- TeSe₂ [C2]: r2SCAN+rVV10 elastic stiffness constant C11 23.7 GPa, elastic stiffness constant C12 10.5 GPa, elastic stiffness constant C13 23.8 GPa, elastic stiffness constant C22 27.3 GPa, elastic stiffness constant C23 21.0 GPa, elastic stiffness constant C33 79.8 GPa
- Sc₂S₃ [C2/c]: r²SCAN elastic stiffness constant C46 7.3 GPa
- ZnCr₄C₂P [P6̄m2]: r²SCAN elastic stiffness constant C11 205 GPa, elastic stiffness constant C12 109 GPa, elastic stiffness constant C13 62.8 GPa, elastic stiffness constant C33 220 GPa, elastic stiffness constant C44 96.4 GPa
- Zn₂Ru₂LaB [P4/mmm]: r²SCAN elastic stiffness constant C11 298 GPa, elastic stiffness constant C12 63.3 GPa, elastic stiffness constant C13 75.8 GPa, elastic stiffness constant C33 204 GPa, elastic stiffness constant C44 56.6 GPa, elastic stiffness constant C66 69.6 GPa
- KBS₄O₁₄ [Cc]: r²SCAN elastic stiffness constant C11 16.8 GPa, elastic stiffness constant C12 9.6 GPa, elastic stiffness constant C13 6.7 GPa, elastic stiffness constant C22 27.4 GPa, elastic stiffness constant C23 7.2 GPa, elastic stiffness constant C33 23.6 GPa
- Al₁₀Fe₂Th [Cmcm]: r²SCAN elastic stiffness constant C44 81.1 GPa, elastic stiffness constant C55 86.1 GPa, elastic stiffness constant C66 72.7 GPa
- Cu₃Pt₃Ni₂ [Immm]: r²SCAN elastic stiffness constant C11 250 GPa, elastic stiffness constant C12 181 GPa, elastic stiffness constant C13 175 GPa, elastic stiffness constant C22 284 GPa, elastic stiffness constant C23 183 GPa, elastic stiffness constant C33 276 GPa
- Co₃ScC [Pm3̄m]: r²SCAN elastic stiffness constant C11 362 GPa, elastic stiffness constant C12 80.3 GPa, elastic stiffness constant C44 68.3 GPa